Simulation summary

LDA gives 1L SnSiSeTe (SnS-type, top Si/Te, bottom Sn/Se) (relaxed from a polar initial structure) (remark: not checked against measurements; another form is lower than the polar one) a lattice constant along the armchair axis of 4.185 Å, a lattice constant along the zigzag axis of 4.116 Å, a thickness between its outer atomic planes of 2.85 Å, a polar displacement of the metals along the armchair axis of 0.181 Å, an in-plane 2D polarization of 242 pC/m and an electrostatic potential step (vacuum above minus below) of -0.485 V.
r2SCAN+rVV10 predicts that 1L SnGeSSe (SnS-type, top Ge/S, bottom Sn/Se) (relaxed from a polar initial structure) (remark: not checked against measurements) has a lattice constant along the armchair axis of 4.688 Å, a lattice constant along the zigzag axis of 3.807 Å, a thickness between its outer atomic planes of 2.80 Å, a polar displacement of the metals along the armchair axis of 0.604 Å, an in-plane 2D polarization of 452 pC/m and an electrostatic potential step (vacuum above minus below) of -0.405 V.